Calculated properties

LaAlTe2 in Pm, Bi substituting for Te (next to 1 Al), 1 in 12; SG4; substitution energy 1.69 eV
L12 Ni$_{3}$Al, point defect Au$_{Al}$, 1 out of 8; LDA (remark: doubtful: it includes the strain energy of another functional's geometry); substitution energy 2.70 eV
HfTi$_{2}$Te$_{6}$, point defect Al$_{Ti}$ in a sheet, 1 out of 8; r2SCAN+rVV10 (remark: doubtful: it includes the strain energy of another functional's geometry); substitution energy 1.65 eV
cubic VCo$_{3}$ in Pm-3m, point defect Au$_{V}$, 1 out of 8; PET-OMat-S (machine-learned potential); substitution energy 2.33 eV
hexagonal BaIr$_{2}$In$_{9}$ in P6/mmm, point defect Sn$_{In}$ (10-fold site), 1 out of 18; PBEsol; substitution energy 0.15 eV
trigonal Al$_{3}$PAsSb in P3m1, point defect Se$_{As}$ (site 1 of 2), 1 out of 8; r²SCAN (remark: doubtful); substitution energy 0.53 eV
kusachiite (Bi$_{2}$CuO$_{4}$), point defect Cl$_{O}$, 1 out of 16; r²SCAN (remark: not the ground state); substitution energy 1.86 eV
LN-type ZnSnO$_{3}$, point defect Te$_{Zn}$, 1 out of 8; r²SCAN (remark: doubtful); substitution energy 6.19 eV
NiAs-type TiSe in P63/mmc, Ni substituting for Ti, 1 in 18; HSE06; substitution energy 1.98 eV
trigonal WMoSi$_{4}$C$_{6}$ in P3m1, point defect B$_{Si}$ (site 1 of 4), 1 out of 16; BEEF-vdW (remark: doubtful: it includes the strain energy of another functional's geometry); substitution energy 1.53 eV
ε-Fe$_{5}$Al$_{8}$, point defect Sn$_{Fe}$ (12-fold site), 1 out of 10; r²SCAN; substitution energy 2.57 eV
TiTaN in P3m1, P substituting for N, 1 in 9; LDA (remark: doubtful: it includes the strain energy of another functional's geometry); substitution energy 4.26 eV
trigonal TiPtS$_{4}$ in P-3m1, point defect In$_{Ti}$, 1 out of 4; LDA (remark: doubtful: it includes the strain energy of another functional's geometry); substitution energy 3.45 eV
In2GaAl3P6 in P3m1, Si substituting for In (site 1 of 2), 1 in 6; r²SCAN; substitution energy 1.08 eV
wurtzite ZnSe in P6$_{3}$mc, point defect Si$_{Zn}$, 1 out of 18; LDA (remark: doubtful: it includes the strain energy of another functional's geometry); substitution energy 2.62 eV
tetragonal HfZr$_{2}$TiN$_{4}$ in P4mm, point defect Nb$_{Zr}$ (site 1 of 2), 1 out of 8; HSE06; substitution energy 1.34 eV
trigonal Bi$_{3}$TeS$_{2}$ in P-3m1, point defect P$_{S}$ (6-fold site), 1 out of 12; SCAN+rVV10; substitution energy 1.28 eV
orthorhombic Mg$_{2}$PdO$_{4}$ in Imma, point defect Be$_{Mg}$ (6-fold site), 1 out of 16; r²SCAN; substitution energy 1.45 eV
LaCoAl6 in P4/mmm, Ge substituting for Al (5-fold site), 1 in 24; HSE06 (remark: doubtful: it includes the strain energy of another functional's geometry); substitution energy -0.66 eV
Li2CuAsS4 in I-42m, Cl substituting for S, 1 in 20; vdW-DF2 (remark: doubtful: it includes the strain energy of another functional's geometry); substitution energy -0.98 eV
ferroelectric LiTaO3 in R3c, Ga substituting for Li, 1 in 8; r²SCAN; substitution energy 4.81 eV
monoclinic Fe$_{2}$P$_{2}$O$_{7}$ in C2/m, point defect Ge$_{P}$, 1 out of 6; optB86b-vdW (remark: doubtful: it includes the strain energy of another functional's geometry); substitution energy 1.54 eV
tetragonal Rh$_{4}$NiIn$_{5}$ in P4/mmm, point defect Al$_{In}$ (site 1 of 3), 1 out of 20; SOGGA11 (remark: doubtful: it includes the strain energy of another functional's geometry); substitution energy -0.96 eV
tetragonal CaIrAl$_{4}$Si$_{2}$ in P4/mmm, point defect Mg$_{Ca}$, 1 out of 4; r²SCAN; substitution energy 2.20 eV